At the r²SCAN with spin–orbit coupling level, holes in the valence band of Ca4BiSbO (I4mm, #107) (remark: The undoped crystal's own electrons and holes change the coefficient by 10 μV/K or more up to 10¹⁸ per cm³ at 900 K, and the second set's often at heavier doping and lower temperature too. Those values hang on the gap, and on giving electrons and holes the same relaxation time. r2SCAN usually makes a gap too narrow. HSE06 gives these bands a gap of 1.09 eV) shows a highest power factor over relaxation time (300 K) of 4.2 ×10¹⁰ W/(m K² s), a highest power factor over relaxation time (600 K) of 13 ×10¹⁰ W/(m K² s) and a highest power factor over relaxation time (900 K) of 21 ×10¹⁰ W/(m K² s). At the DFT (r2SCAN) level, orthorhombic YPdAl shows a plasma energy (a) of 3.6 eV, a plasma energy (b) of 4.0 eV and a plasma energy (c) of 2.8 eV. According to DFT (r2SCAN), Ba6Mg11F34 (P-1, #2) has a rms displacement along one axis at 0 K (Ba) of 0.039 Å, a rms displacement along one axis at 0 K (Mg) of 0.050 Å and a rms displacement along one axis at 0 K (F) of 0.063 Å. At the DFT (r2SCAN) level, RbAuO2 (Cmcm) (remark: without LO-TO splitting) shows a highest zone-center phonon frequency of 605 cm⁻¹.